Relaxed structures from a DFT study of an O vacancy holding one H in amorphous In-Ga-Zn oxide (In:Ga:Zn = 1:1:4)

They can include metastable forms and reference structures, such as a clean host or a free molecule. Learned potentials proposed many of the starting structures, and made any amorphous part.

A periodic cell (Ga12HIn12O83Zn48, charge +1), relaxed in r2SCAN:
156
Lattice="12.4251 0 0 0 12.4251 0 0 0 12.4251" pbc="T T T"
O 7.775 5.899 0.019
Zn 3.694 4.111 0.198
Zn 5.967 9.062 0.174
O 3.997 0.691 0.3
Zn 5.729 1.682 0.264
Zn 10.753 3.301 0.636
O 9.937 10.197 0.573
O 2.329 10.8 0.609
O 5.458 3.622 0.819
Zn 7.431 4.099 0.764
Ga 10.631 8.53 0.77
O 1.827 3.544 0.926
O 3.067 5.926 0.898
Ga 1.24 12.351 0.874
O 11.213 5.162 1.009
In 0.915 5.542 1.049
O 4.289 8.44 0.992
O 0.014 8.596 1.101
O 11.83 12.171 1.16
O 8.957 0.223 1.53
Zn 7.698 7.071 1.558
O 7.249 9.035 1.561
Zn 8.419 10.633 1.605
O 9.661 7.328 1.744
Zn 3.407 9.911 2.117
O 6.035 1.332 2.229
Zn 4.186 0.631 2.321
Ga 10.619 0.63 2.28
O 1.729 0.831 2.335
O 10.76 2.425 2.294
Ga 1.942 2.653 2.539
In 4.079 6.876 2.49
O 8.013 4.397 2.614
Zn 10.813 6.038 2.722
Zn 5.49 3.153 2.799
O 0.422 6.479 2.92
O 6.17 6.784 2.851
Zn 7.562 0.569 3.042
O 3.659 2.431 3.174
O 2.716 8.464 3.223
In 0.576 8.603 3.175
O 7.703 11.057 3.303
O 3.849 11.411 3.287
Zn 9.313 3.283 3.394
Zn 6.578 8.745 3.371
O 1.005 3.744 3.629
O 0.774 10.634 3.633
O 10.691 0.194 4.034
Zn 7.074 5.342 3.969
O 11.036 8.934 4.015
Zn 2.018 12.021 4.061
Zn 1.444 5.49 4.335
O 8.073 1.816 4.436
O 3.355 6.103 4.373
O 9.87 6.164 4.375
O 5.735 3.883 4.572
Zn 12.41 2.676 4.835
O 5.246 8.964 4.807
In 11.453 10.866 4.763
O 10.556 3.307 4.918
Ga 9.789 7.904 4.906
O 8.046 8.676 4.888
Zn 4.851 10.966 4.94
Ga 8.098 10.62 4.994
O 1.569 1.195 5.104
Zn 3.284 2.194 5.077
Zn 9.777 1.433 5.259
In 3.288 8.15 5.285
Zn 6.526 2.286 5.564
Zn 10.784 5.086 5.693
O 6.601 11.456 5.668
O 6.866 5.993 5.782
In 4.648 5.115 5.928
O 0.262 5.788 5.957
O 1.395 8.604 5.996
O 9.611 10.784 6.029
O 4.805 1.469 6.144
O 2.933 3.83 6.225
O 3.297 11.061 6.173
In 6.427 7.96 6.4
O 0.041 11.533 6.498
O 4.468 7.107 6.72
O 10.386 7.937 6.697
O 0.162 2.89 6.832
Zn 12.401 7.58 6.794
Zn 1.614 10.359 6.831
In 0.94 0.981 7.132
O 10.271 1.251 7.056
Zn 7.872 5.006 7.131
O 7.382 3.077 7.248
In 1.32 4.609 7.374
O 9.802 5.06 7.428
Zn 4.148 12.328 7.396
Zn 9.319 9.385 7.49
Zn 6.975 11.395 7.479
Zn 4.038 2.626 7.592
Zn 10.867 11.959 7.559
O 7.33 9.335 7.742
Zn 10.935 3.358 7.855
Zn 8.653 1.822 7.969
O 4.769 4.446 8.09
O 2.733 1.182 8.154
O 7.001 6.429 8.477
Zn 4.064 6.961 8.637
H 7.673 7.116 8.63
O 8.053 0.093 8.695
O 2.373 5.917 8.701
O 5.458 11.539 8.68
O 12.231 4.599 8.823
In 10.176 6.675 8.798
O 12.137 7.659 8.823
O 1.253 10.372 8.8
O 10.356 10.533 8.795
Zn 6.252 3.385 8.855
O 4.393 8.798 8.943
O 12.367 0.503 9.032
O 5.107 1.872 9.236
O 9.845 2.598 9.327
Zn 11.977 9.512 9.359
Zn 2.915 9.729 9.568
Zn 3.542 4.609 9.692
In 6.07 9.725 9.671
Zn 6.293 0.487 9.822
Ga 9.12 11.538 9.817
Zn 1.203 6.944 9.917
Zn 3.423 1.379 10.057
Ga 1.059 11.877 10.088
Zn 11.233 1.573 10.189
O 2.96 11.746 10.285
O 7.064 4.099 10.377
Zn 8.913 3.74 10.539
O 10.172 5.3 10.543
Ga 8.737 8.436 10.457
O 8.103 10.206 10.465
Ga 11.92 4.672 10.597
O 4.457 6.153 10.62
In 6.546 6.042 10.666
O 3.03 3.185 10.87
O 6.875 8.093 10.947
O 2.182 8.373 10.926
O 10.055 0.12 11.083
O 12.347 10.586 11.1
O 11.891 2.993 11.412
O 0.753 5.738 11.389
O 6.921 0.783 11.541
O 10.187 7.93 11.495
O 5.179 10.418 11.513
O 1.086 0.669 11.611
Zn 1.362 2.585 11.71
Zn 3.523 7.329 11.91
Ga 3.798 11.498 11.93
Zn 1.143 9.352 12.197
Ga 11.023 11.37 12.159
Zn 8.597 1.149 12.295
Zn 9.772 6.087 12.317
O 8.927 3.05 12.384

A periodic cell (Ga12HIn12O83Zn48, charge +1), relaxed in HSE06:
156
Lattice="12.4251 0 0 0 12.4251 0 0 0 12.4251" pbc="T T T"
O 7.777 5.905 0.012
Zn 3.702 4.114 0.205
Zn 5.949 9.067 0.174
O 3.999 0.67 0.314
Zn 5.722 1.668 0.274
Zn 10.744 3.311 0.645
O 9.937 10.21 0.572
O 2.321 10.807 0.607
O 5.461 3.612 0.823
Zn 7.433 4.109 0.767
Ga 10.62 8.543 0.762
O 1.831 3.549 0.934
O 3.065 5.927 0.914
Ga 1.238 12.361 0.858
O 11.219 5.169 1.002
In 0.918 5.529 1.045
O 4.279 8.441 1.001
O 12.422 8.621 1.099
O 11.828 12.19 1.142
O 8.961 0.226 1.529
Zn 7.697 7.086 1.54
O 7.239 9.044 1.551
Zn 8.411 10.642 1.599
O 9.661 7.341 1.735
Zn 3.386 9.914 2.127
O 6.042 1.323 2.237
Zn 4.203 0.618 2.329
Ga 10.619 0.631 2.277
O 1.703 0.842 2.322
O 10.737 2.423 2.296
Ga 1.953 2.652 2.54
In 4.068 6.889 2.491
O 7.977 4.375 2.631
Zn 10.829 6.069 2.708
Zn 5.497 3.141 2.805
O 6.156 6.793 2.835
O 0.439 6.49 2.896
Zn 7.569 0.565 3.052
O 3.662 2.413 3.172
O 2.701 8.461 3.229
In 0.568 8.613 3.152
O 7.712 11.055 3.305
O 3.837 11.411 3.296
Zn 9.292 3.27 3.405
Zn 6.581 8.743 3.365
O 1.023 3.746 3.626
O 0.771 10.624 3.648
O 10.701 0.182 4.023
Zn 7.04 5.355 3.965
O 11.054 8.939 4.023
Zn 1.994 12.041 4.029
Zn 1.444 5.498 4.326
O 3.36 6.113 4.369
O 9.897 6.182 4.366
O 8.076 1.807 4.451
O 5.715 3.893 4.585
Zn 12.416 2.701 4.835
O 5.235 8.95 4.797
In 11.456 10.867 4.766
O 10.556 3.313 4.919
Ga 9.8 7.914 4.904
O 8.053 8.672 4.876
Ga 8.098 10.611 4.991
Zn 4.835 10.952 4.956
O 1.58 1.196 5.106
Zn 3.292 2.199 5.08
Zn 9.797 1.431 5.252
In 3.286 8.135 5.282
Zn 6.536 2.31 5.582
Zn 10.78 5.096 5.691
O 6.6 11.422 5.675
O 6.876 6 5.79
In 4.642 5.117 5.938
O 0.277 5.78 5.963
O 1.428 8.589 6.037
O 9.613 10.772 6.013
O 4.813 1.476 6.149
O 2.935 3.841 6.23
O 3.321 11.049 6.216
In 6.425 7.96 6.37
O 0.053 11.541 6.489
O 4.478 7.104 6.708
O 10.396 7.942 6.688
O 0.171 2.887 6.823
Zn 12.409 7.571 6.799
Zn 1.624 10.36 6.833
In 0.946 0.988 7.123
O 10.268 1.242 7.053
Zn 7.883 5.014 7.147
O 7.393 3.085 7.267
In 1.325 4.604 7.372
O 9.824 5.081 7.439
Zn 4.155 12.336 7.413
Zn 9.318 9.381 7.479
Zn 6.974 11.366 7.487
Zn 4.045 2.624 7.587
Zn 10.887 11.96 7.558
O 7.322 9.301 7.731
Zn 10.951 3.365 7.864
Zn 8.665 1.817 7.976
O 2.726 1.192 8.149
O 4.761 4.441 8.091
O 7.003 6.413 8.495
Zn 4.067 6.954 8.623
H 7.628 7.141 8.613
O 8.053 0.087 8.69
O 2.375 5.915 8.698
O 5.469 11.521 8.69
O 12.287 4.53 8.847
In 10.154 6.697 8.804
O 12.122 7.645 8.83
O 1.247 10.368 8.805
O 10.351 10.535 8.788
Zn 6.242 3.383 8.863
O 12.376 0.507 9.025
O 4.384 8.784 8.965
O 5.108 1.858 9.236
O 9.855 2.601 9.326
Zn 11.972 9.51 9.354
Zn 2.903 9.718 9.584
Zn 3.543 4.62 9.701
In 6.054 9.713 9.673
Zn 6.303 0.48 9.821
Ga 9.115 11.531 9.808
Zn 1.197 6.93 9.917
Zn 3.414 1.392 10.045
Ga 1.057 11.875 10.08
Zn 11.237 1.572 10.191
O 2.953 11.744 10.285
O 7.076 4.115 10.364
O 8.092 10.198 10.436
Zn 8.923 3.748 10.537
O 10.189 5.309 10.527
Ga 8.721 8.435 10.451
Ga 11.923 4.663 10.601
O 4.47 6.144 10.638
In 6.551 6.043 10.664
O 3.03 3.19 10.873
O 6.871 8.091 10.942
O 2.168 8.362 10.936
O 10.05 0.11 11.071
O 12.342 10.597 11.098
O 11.889 2.991 11.423
O 0.75 5.731 11.396
O 6.918 0.782 11.546
O 10.167 7.942 11.496
O 5.162 10.412 11.507
O 1.1 0.675 11.6
Zn 1.362 2.596 11.715
Zn 3.517 7.322 11.915
Ga 3.788 11.496 11.925
Zn 1.133 9.364 12.192
Ga 11.019 11.377 12.154
Zn 8.593 1.151 12.294
Zn 9.778 6.094 12.304
O 8.926 3.054 12.38
